The neutral point defect V_Se (next to 1 Y) in tetragonal YCaSe2F (space group P4/nmm, #129) (supercell size: 30 atoms, reference: pure elements) was studied in hybrid DFT (HSE06) (remark: doubtful: it includes the strain energy of another functional's geometry), where its formation energy equals 2.72 eV.

The neutral point defect Bi_Pd in cubic PdBi2 (space group Pa-3, #205) (supercell of 24 atoms, under bismuth-rich conditions) was studied in MACE-MPA-0 (machine-learned potential), where its formation energy equals 0.70 eV.

Within rev-vdW-DF2, a neutral As interstitial in Ga2Al2PAs3 (space group Fmm2) (40-atom cell, from the pure elements) (remark: doubtful: it includes the strain energy of another functional's geometry) is found to have a formation energy of 3.68 eV.

The neutral point defect V_N (site 5 of 8) in monoclinic Al7InN8 (space group Pm, #6) (supercell size: 32 atoms, reference: pure elements) was studied in DFT-PBEsol, where its formation energy equals 5.47 eV.

Within r²SCAN+D3(BJ), the neutral point defect V_Fr in tetragonal InFrO2 (space group I-42d, #122) (supercell size: 32 atoms, reference: pure elements) (remark: doubtful: it includes the strain energy of another functional's geometry) is found to have a formation energy of 4.09 eV.

The neutral point defect V_Ca (12-fold site) in cubic IrCa4 (space group Pm-3m, #221) (supercell of 40 atoms, under calcium-rich conditions) was studied in hybrid DFT (HSE06) (remark: doubtful: it includes the strain energy of another functional's geometry), where its formation energy equals 0.30 eV.

Within hybrid DFT (HSE06), a neutral Ti vacancy (next to 5 C and 1 N) in Ti2NbC2N (space group I4mm) (30-atom cell, from the pure elements) (remark: doubtful: it includes the strain energy of another functional's geometry) is found to have a formation energy of 6.40 eV.

Within hybrid DFT (HSE06), the neutral point defect Nb_Rh in hexagonal RhMn3Nb2 (space group P6_3/mmc, #194) (supercell size: 36 atoms, reference: pure elements) (remark: doubtful: it includes the strain energy of another functional's geometry) is found to have a formation energy of 1.82 eV.

The neutral point defect Mg_Zn in monoclinic ZnIrMg (space group C2/m, #12) (supercell size: 36 atoms, reference: pure elements) was studied in DFT (LDA) (remark: doubtful: it includes the strain energy of another functional's geometry), where its formation energy equals 0.32 eV.

The neutral point defect V_P in orthorhombic GaInPSb (space group I2_12_12_1, #24) (supercell size: 32 atoms, reference: pure elements) was studied in DFT (r2SCAN), where its formation energy equals 2.83 eV.

The neutral point defect V_La (site 1 of 2) in orthorhombic La3PSe2 (space group Immm, #71) (supercell size: 30 atoms, reference: pure elements) was studied in r²SCAN+SOC (remark: doubtful: it includes the strain energy of another functional's geometry), where its formation energy equals 2.96 eV.

The neutral point defect C_Au in hexagonal AuTa4C2P (space group P-6m2, #187) (supercell size: 32 atoms, reference: pure elements) was studied in DFT-PBEsol, where its formation energy equals 3.34 eV.

Within r²SCAN+D4, the neutral point defect B_Sb in rhombohedral B4PAs2Sb (space group R3m, #160) (supercell size: 32 atoms, reference: pure elements) is found to have a formation energy of 0.99 eV.

Within r²SCAN+D4, a neutral O interstitial in Ag3PSe4 (space group P-43n) (32-atom cell, from the pure elements) is found to have a formation energy of 1.05 eV.

The neutral point defect Ar_i in trigonal AlIrBaO6 (space group P312, #149) (supercell size: 54 atoms, reference: pure elements) was studied in vdW-DF3-opt1 (remark: doubtful: it includes the strain energy of another functional's geometry), where its formation energy equals 1.64 eV.

The neutral point defect S_i in monoclinic Nb2NiS6 (space group C2/m, #12) (supercell size: 27 atoms, reference: pure elements) was studied in vdW-DF-cx (remark: doubtful: it includes the strain energy of another functional's geometry), where its formation energy equals 0.67 eV.